First-principles data

We ran r2SCAN on Ni2NbHf (R-3m, rhombohedral) and found that its density is 10.92 g/cm³, its energy above competing phases is 101 meV/atom, its cohesive energy is 5.80 eV/atom and its states at Fermi level is 0.89 per eV per atom.
When Sn3Ge2 (C2) is calculated with r2SCAN, the volume is 30.0 Å³/atom.
When VCo4H5 (I4/m) is calculated with r2SCAN, the density is 7.63 g/cm³, the energy above competing phases is 123 meV/atom, the cohesive energy is 3.49 eV/atom and the states at Fermi level is 0.45 per eV per atom.
When Zn5O4 (I-4) is calculated with r²SCAN+rVV10, the formation energy is -1.42 eV/atom.
We ran r2SCAN on ZnCoMn2 (P4/nmm, tetragonal) and found that its formation energy is -0.19 eV/atom.
When MoTi3N5 (P-1, triclinic) is calculated with r2SCAN, the volume is 10.2 Å³/atom.
When Ga4Pd7Co (Pm, monoclinic) is calculated with LDA, the bulk modulus is 198 GPa.
We ran r2SCAN on Rb2GeF6 (Fdd2, orthorhombic) and found that its formation energy is -2.81 eV/atom.
We ran r2SCAN on Ta2O3 (P4/m) and found that its magnetic moment is 0.00 μB/atom.
We ran r²SCAN+U on β-CrPO4 and found that its formation energy is -2.47 eV/atom.
We ran r²SCAN+DMFT at 600 K with a fixed double counting, paramagnetic on TiCrGe (P-62m) (double counting: fixed, bands: r2scan, kelvin: 600) and found that its paramagnet's gap by DMFT is 0.0 eV, its paramagnet's largest lasting local moment along one axis by DMFT is 0.93 μB and its largest instantaneous local moment along one axis by DMFT is 2.14 μB.
When MnSn(PO4)2 (P21/m) is calculated with r²SCAN+U, the bulk modulus is 44 GPa.
We ran r2SCAN on the (130) surface of Sc2Ca2O5 (Cmcm, orthorhombic) and found that its ionization potential is 4.30 eV.
We ran the RPA on formation and cohesion (on r²SCAN's orbitals) on Zr2GaScNaN5 (P3m1, trigonal) (remark: from hcp Zr) and found that its formation energy by the RPA is -1.39 eV per atom.
When NbWO4 (P21) is calculated with r2SCAN, the largest atomic moment is 0.25 μB, the magnetisation is 0.00 T and the lead of parallel spins over the best other order is -19 meV per magnetic atom.
When BiGaO5C (P212121, orthorhombic) is calculated with r²SCAN+rVV10, the volume is 12.7 Å³/atom.